Compound	System	Theory	Interatomic distance of the newly created B-Ge bond in the reaction product [Å]	Interatomic distance of the newly created Cl-Ge bond in the reaction product [Å]
hydrogen-passivated (2×1) reconstruction of the silicon (001) surface, outside the reaction site	reaction BCl3(g) → BCl2* + Cl* (dissociative adsorption) at neighbouring atoms of two dimers in one row (bare Ge and bare Ge), 2.36 nm² surface cell	r2SCAN+rVV10	2.05	2.20